Computed values

Calculations on trigonal Na3Ta2BiO9 (sodium tantalum bismuth oxide) in P-3m1, #164 with HSE12 yield a theoretical lowest direct band-gap energy E_dir of 4.407 eV.

Calculations on InGa3Te3S in P3m1 (-1% biaxial strain in the (0001) plane) with MN15 yield a theoretical lowest direct band-gap energy E_dir of 2.629 eV.